DFT results

## clean GaP(001)-2×4 with mixed dimers, reaction InCH3(g) → InCH3* (adsorption of a growth species), lateral cell size 2.36 nm²
r2SCAN+rVV10 results
remark: a bond of the slab itself opens
shortest bond from the adsorbed In to the surface's Ga: 2.61 Å